Compound & Symmetry & System & Theory & Remark & Result \\
\hline
Mg2Pt9Sb & P4/mmm & - & optB86b-vdW & - & average DOS within approximately ±0.4 eV of the Fermi level 0.625 states/eV per atom \\
InGa2AlAs4 & I-4 & neutral In vacancy, 40-atom cell & r²SCAN & - & theoretical max. energy gap near E$_F$ 1.081 eV; theoretical HOMO-LUMO energy gap ΔE$_{HL}$ 0.000 eV \\
HfTi$_2$SiC$_4$ & P3m1 & - & PET-MAD-S 1.6 (machine-learned potential) & - & G$_H$ 58.03 GPa; polycrystalline Young's modulus (Hill) 155.7 GPa; stiffness matrix element C11 255.4 GPa; stiffness matrix element C12 115.2 GPa; stiffness matrix element C13 133.9 GPa; stiffness matrix element C33 204.2 GPa \\
Sc$_3$S$_2$ & R$\bar{3}$m & - & LDA & doubtful: it includes the strain energy of another functional's geometry & formation energy per atom -1.8 eV atom⁻¹ \\
Co$_5$Pd$_4$Ni & P3m1 & Pt replacing Co (site 3 of 5), 20% Pt doping & BEEF-vdW & - & average DOS within approximately ±0.4 eV of the Fermi level 1.112 states/eV per atom; spin polarisation of the electronic states near the Fermi level -65.21 %; total magnetization of the cell 9.599 μ_B; maximum spin magnetic moment on a single atom 1.985 μ_B \\
Li$_2$HgBr$_4$ & P$\bar{4}$2m & Sb replacing Hg, sublattice concentration 1/4 & mBEEF & - & total magnetization of the cell 0.996 μ_B; maximum spin magnetic moment on a single atom 0.333 μ_B \\
AgC2N3 & Pnma & As substituting for C (site 2 of 2), 1 in 16 & GGA-PBEsol & - & energy of substitution 2.2 eV \\
CaPdZn$_2$Ge & C2 & Au replacing Zn (5-fold site), sublattice concentration 1/10 & GGA-PBEsol & doubtful: it relaxed to a cell whose proportions differ from the given one's by over 8% & energy of substitution -0.3 eV \\
In8P6AsSb & Pm & neutral In interstitial, 32-atom cell, from the pure elements & GAM & doubtful: it includes the strain energy of another functional's geometry & defect formation enthalpy ΔH$_f$ 3.8 eV \\
Sc$_6$IrAs$_2$ & P$\bar{6}$2m & - & PET-MAD-S 1.6 (machine-learned potential) & - & atomic volume 20 Å3/atom \\
ZrTaV$_2$Ge$_2$ & P4mm & neutral Ta on the vanadium site, 24-site supercell & r²SCAN & - & average DOS within approximately ±0.4 eV of the Fermi level 0.433 states/eV per atom \\
Zr$_5$Cu$_2$Al & I4/mmm & - & BEEF-vdW & doubtful: it includes the strain energy of another functional's geometry & formation energy per atom -0.2 eV atom⁻¹ \\
La5NiTe2 & Pbam & (010) surface, 18.8 Å film & HSE & - & theoretical energy gap 0.0 eV \\
RuAl3 & P42/mnm & - & GGA-PBEsol & - & atomic volume 17 Å3/atom \\
TaPt$_2$Pd & Pmmn & (001) slab, 14.5 Å thick layer & HISS & doubtful: it includes the strain energy of another functional's geometry & surface energy 2.1 J m⁻² \\
Ti$_2$GeO$_6$ & P4$_2$/mnm & - & r²SCAN & - & atomic volume 10 Å3/atom \\
NiTa2O6 & P42/mnm & Co substituting for Ni, 1 in 4 & r2SCAN+rVV10 & - & energy of substitution 0.0 eV \\
Ag$_4$Al$_3$ & R3 & neutral H in an interstitial position, supercell size: 28 atoms, chemical potential limit: Ag-rich & WC & doubtful: it includes the strain energy of another functional's geometry & defect formation enthalpy ΔH$_f$ 0.6 eV \\
CsRbNa4AsP & C2 & - & WC & doubtful: the gap is so narrow that the bands may be crossed or inverted & theoretical energy gap 0.1 eV \\
Ru$_6$Pt & C2/m & neutral H in an interstitial position, 35-site supercell & HSEsol & - & average DOS within approximately ±0.4 eV of the Fermi level 0.753 states/eV per atom \\
CdHg2C3N6 & C2/m & - & HSE & - & average bond length from Cd to its 6 closest atoms 2.380 Å; average bond length from Hg to its 6 closest atoms 2.442 Å \\
Hg$_2$ZnS$_3$ & Cmc2$_1$ & - & HSE & - & cell parameter a 12.19 Å; b-axis lattice constant 7.044 Å; c-axis lattice parameter 6.638 Å; density 6.559 g/cm3; nearest-neighbor distance averaged over all atoms 2.421 Å; shortest interatomic distance 2.351 Å \\
Ba$_4$Sr$_2$Ca$_3$ & C2/m & - & HSE & doubtful: it includes the strain energy of another functional's geometry & formation energy per atom 0.0 eV atom⁻¹ \\
Mg$_3$Ir$_2$Ag & - & (110)-oriented film, slab thickness of about 11 Å, indexed in the ordered cell, Ag atoms nearest the surface replaced with Au & LDA & - & work function φ 4.6 eV \\